rev-vdW-DF2 predicts that RhCl adsorbed on Al/Rh-terminated RhAl(110) precovered with 5.9 Al(CH3) per nm² (1.01 nm² cell) has a shortest bond from adsorbate Rh to surface Al of 2.43 Å, a shortest bond from adsorbate Rh to surface Rh of 2.92 Å and a Rh-Cl bond length within the adsorbate of 2.29 Å.
rev-vdW-DF2 gives RhCl(CO)2 adsorbed on Al-precovered Rh(211) with 5.6 Al atoms per nm² (1.07 nm² cell) (remark: a ligand is bound by another atom than usual; an adsorbed state may be short-lived; it may split as it lands) a shortest bond from adsorbate Rh to surface Al of 2.38 Å, a shortest bond from adsorbate Rh to surface Rh of 2.85 Å, a shortest bond from adsorbate C to surface Rh of 1.99 Å, a shortest bond from adsorbate Cl to surface Rh of 2.42 Å, a Rh-C bond length within the adsorbate of 1.84 Å and a longest C-O bond length within the adsorbate of 1.22 Å.